- O (P4₂/mnm, no. 136), 4.5 GPa: HSE06+D3 (remark: doubtful: two programs disagree under rVV10) wavenumber of the lowest-lying optical phonon at the Brillouin zone centre (negative if imaginary) 62.39 cm^-1
- HfSnPtSe6 (Cm): rVV10 wavenumber of the lowest-lying optical phonon at the Brillouin zone centre (negative if imaginary) 35.76 cm^-1
- Cd₅S₃SeTe (Imm2, no. 44): PET-MAD-S 1.6 (machine-learned potential) wavenumber of the lowest-lying optical phonon at the Brillouin zone centre (negative if imaginary) 33.50 cm^-1
- hexagonal MnCoGe (P63/mmc), +1.6% biaxial strain in the (10-10) plane: DFT (r2SCAN) wavenumber of the lowest-lying optical phonon at the Brillouin zone centre (negative if imaginary) -103.2 cm^-1
- Ra₃CaO₄ (Cmmm, no. 65): PET-MAD-S 1.6+D3(BJ) (machine-learned potential) wavenumber of the lowest-lying optical phonon at the Brillouin zone centre (negative if imaginary) -158.2 cm^-1
- InB₃As₂SbP (Pm, no. 6): hybrid DFT (HSE06) wavenumber of the lowest-lying optical phonon at the Brillouin zone centre (negative if imaginary) 65.89 cm^-1
- AgGeP (R3m): BEEF-vdW wavenumber of the lowest-lying optical phonon at the Brillouin zone centre (negative if imaginary) 69.25 cm^-1
- TlScF₆ (R3̄, no. 148), 10 GPa: MACE-MPA-0 (machine-learned potential) wavenumber of the lowest-lying optical phonon at the Brillouin zone centre (negative if imaginary) 44.59 cm^-1
- YBO₃ (P2₁/m, no. 11): DFT (PBEsol) wavenumber of the lowest-lying optical phonon at the Brillouin zone centre (negative if imaginary) -127.5 cm^-1
- ZrTaPd10 (C2/m): DFT (PBEsol) wavenumber of the lowest-lying optical phonon at the Brillouin zone centre (negative if imaginary) 81.79 cm^-1
- Zn5Tl2S8 (I-4m2): DFT (PBEsol) wavenumber of the lowest-lying optical phonon at the Brillouin zone centre (negative if imaginary) 38.90 cm^-1
- GaB₃N₄ (Pm, no. 6): DFT (PBEsol) wavenumber of the lowest-lying optical phonon at the Brillouin zone centre (negative if imaginary) 199.1 cm^-1
- Zn2AsN3 (Cmc21): DFT (PBEsol) wavenumber of the lowest-lying optical phonon at the Brillouin zone centre (negative if imaginary) 118.4 cm^-1, ⟨ε_∞⟩ 6.409, direction-averaged n(0) 2.531
- GaAl₅Sb₆ (P3m1, no. 156): DFT (r2SCAN) wavenumber of the lowest-lying optical phonon at the Brillouin zone centre (negative if imaginary) 33.20 cm^-1, directionally averaged lattice thermal conductivity κ_L at room temperature 41.60 W m⁻¹ K⁻¹, lattice thermal conductivity κ_⊥ (normal to c) at room temperature 46.43 W m⁻¹ K⁻¹, isotropic average of the lattice thermal conductivity tensor at room temperature in the absence of isotopic disorder 42.80 W m⁻¹ K⁻¹
- Ga₈PAs₅Sb₂ (R3m, no. 160): DFT (r2SCAN) wavenumber of the lowest-lying optical phonon at the Brillouin zone centre (negative if imaginary) 30.34 cm^-1, directionally averaged lattice thermal conductivity κ_L at room temperature 20.14 W m⁻¹ K⁻¹, lattice thermal conductivity κ_⊥ (normal to c) at room temperature 23.41 W m⁻¹ K⁻¹, c-axis phonon thermal conductivity κ_ph at room temperature 13.61 W m⁻¹ K⁻¹, isotropic average of the lattice thermal conductivity tensor at room temperature in the absence of isotopic disorder 20.57 W m⁻¹ K⁻¹
- PbZnTe₂ (P4̄m2, no. 115), lattice parameters set to HgZnTe₂ values: DFT (PBEsol) wavenumber of the lowest-lying optical phonon at the Brillouin zone centre (negative if imaginary) -47.76 cm^-1
- Sc₃In₃Ga₂N₈ (P2/m, no. 10), ε_biax = -2.4% in the (010) plane: DFT (r2SCAN) wavenumber of the lowest-lying optical phonon at the Brillouin zone centre (negative if imaginary) 94.63 cm^-1, ⟨ε_∞⟩ 8.247, direction-averaged n(0) 2.872
- MgAgCl₃ (P3̄1m, no. 162): DFT (PBEsol) wavenumber of the lowest-lying optical phonon at the Brillouin zone centre (negative if imaginary) 33.45 cm^-1, ⟨ε_∞⟩ 3.559, direction-averaged n(0) 1.887, extraordinary minus ordinary refractive index -0.074
- chalcopyrite MgSiAs₂ (I4̄2d, no. 122): DFT (PBEsol) wavenumber of the lowest-lying optical phonon at the Brillouin zone centre (negative if imaginary) 71.12 cm^-1, directionally averaged lattice thermal conductivity κ_L at room temperature 11.62 W m⁻¹ K⁻¹, lattice thermal conductivity κ_⊥ (normal to c) at room temperature 11.95 W m⁻¹ K⁻¹, c-axis phonon thermal conductivity κ_ph at room temperature 10.94 W m⁻¹ K⁻¹, isotropic average of the lattice thermal conductivity tensor at room temperature in the absence of isotopic disorder 11.73 W m⁻¹ K⁻¹
- TaWMo4 (Cmmm), -3% biaxial strain in the (010) plane: EAM (force field) wavenumber of the lowest-lying optical phonon at the Brillouin zone centre (negative if imaginary) 132.8 cm^-1
- Ta₂CoAl₃ (R3̄m, no. 166), +0.5% [112̄0] uniaxial strain: DFT (PBEsol) wavenumber of the lowest-lying optical phonon at the Brillouin zone centre (negative if imaginary) 103.9 cm^-1
- WCoPt (Imm2), +1% uniaxial strain along [010]: DFT (r2SCAN) wavenumber of the lowest-lying optical phonon at the Brillouin zone centre (negative if imaginary) 118.4 cm^-1
- Sc2GaP (Cmcm): DFT (r2SCAN) wavenumber of the lowest-lying optical phonon at the Brillouin zone centre (negative if imaginary) 82.29 cm^-1
- Mn₂GaBi₃ (P4̄m2, no. 115): DFT (PBEsol) wavenumber of the lowest-lying optical phonon at the Brillouin zone centre (negative if imaginary) 26.61 cm^-1